Simulation summary

| crystal | space group | case | functional | outward displacement from the bulk position normal to the vicinal surface [Å] | average change from bulk in the lengths of bonds to neighboring atoms [%] | centre of gravity of the occupied d states referenced to the Fermi energy [eV] |
|---|---|---|---|---|---|---|
| RuAl (ruthenium aluminide) | Pm-3m | step running along the [1-10] direction on the (110) facet, unreconstructed, one layer high, from the vicinal (5 5 -1) surface with terraces 14.9 Å wide, lowest-energy edge termination in PBEsol at midway chemical potentials, whose least coordinated atom is Al with 7 neighbours, with 0.5 more Al atoms per period than the crystal and its terraces would have, for the Ru atom with 9 neighbours within 3.09 Å | GGA-PBEsol | -0.06 | -0.7 | -1.80 |